DFT results

Compound & Space group & experiment & Functional & Result \\
\hline
cubic Cu$_7$Ga & Fm$\bar{3}$m & - & DFT (r2SCAN) & Ga-site V$_{zz}$ 0.00 ×10²¹ V/m² \\
rhombohedral NaCa$_3$RuO$_6$ & R$\bar{3}$c & - & DFT (r2SCAN) & magnetization M 0.0 μ_B/atom \\
orthorhombic Cu$_2$GeS$_3$ & Imm2 & Cu2GeS3 (β, cubic, F-43m): density = 4.36 g/cm³ (calculated from X-ray cell) & DFT (r2SCAN) & rigidity modulus 35.8 GPa; elastic modulus (E) 93.8 GPa; ν 0.31; mass per unit volume 4.47 g/cc; bulk modulus (K) 81.6 GPa; Ranganathan–Ostoja-Starzewski anisotropy index 0.91 \\
trigonal CaPbCr$_2$O$_8$ & P$\bar{3}$m1 & - & DFT (r2SCAN) & average net Bader charge per Ca atom 1.67 e; average net Bader charge per Pb atom 1.59 e; average net Bader charge per Cr atom 2.20 e; average net Bader charge per O atom -0.96 e \\
rhombohedral La$_8$PTe$_4$S$_3$ & R$\bar{3}$m & - & r2SCAN+rVV10 & bulk modulus B$_0$ 70 GPa \\
tetragonal AgPbRhF$_6$ & P4$_2$nm & - & DFT (r2SCAN) & volume 16 Å3/atom \\
inverse trirutile Cr$_2$WO$_6$ & - & - & r2SCAN+U & elastic modulus c$_{11}$ 304 GPa; elastic modulus c$_{12}$ 217 GPa; elastic modulus c$_{13}$ 154 GPa; elastic modulus c$_{33}$ 452 GPa; elastic modulus c$_{44}$ 122 GPa; elastic modulus c$_{66}$ 235 GPa \\
orthorhombic Sc$_3$Ir & Pnma & - & DFT (r2SCAN) & interband ε$_2$ at 0.5 eV 62; interband ε$_2$ at 0.75 eV 41; interband ε$_2$ at 1 eV 31; interband ε$_2$ at 1.25 eV 22; interband ε$_2$ at 1.5 eV 21; interband ε$_2$ at 2 eV 18 \\